PET-MAD-S 1.6 (machine-learned potential) gives Cs4In4PoTe3 in I4mm (remark: without LO-TO splitting) a highest optical phonon frequency at Γ of 94 cm^-1.
HISS gives tetragonal TiGeO4 in I-4m2, no. 119 (remark: without LO-TO splitting) a highest optical phonon frequency at Γ of 793 cm^-1.